Calculated properties

DFT (r2SCAN) run on Ba5CuC2O2 (P2/m) finished: volume = 25.6 Å^3/atom